DFT results

We ran HSE on K₂Au(IO₃)₅ (Cmc2₁) and found that its calculated smallest direct gap is 3.44 eV, its calculated band gap with SOC is 3.39 eV and its calculated lowest direct energy gap with spin–orbit effects is 3.47 eV.
We ran r²SCAN on Mg2ZrNi (P4mm) and found that its saturation magnetization is 0.064 T and its spin polarisation at the Fermi level is 0.0 %.